Mn substituting for Nb in cubic perovskite BaNbO3 [Pm-3m] (25% Mn) was studied in HSE06, where its density of states within about 0.4 eV of the Fermi energy equals 0.158 states/eV per atom, its electron spin polarization in an energy window around E_F equals -82.73 %, its cell spin magnetic moment equals 4 μB and its maximum site-projected spin moment equals 4.387 μB.
Within TASK, the Ga_Mo defect (6-fold site) in Mo3B2 [P4/mbm] (1 in every 18 substituted) is found to have a density of states within about 0.4 eV of the Fermi energy of 0.445 states/eV per atom.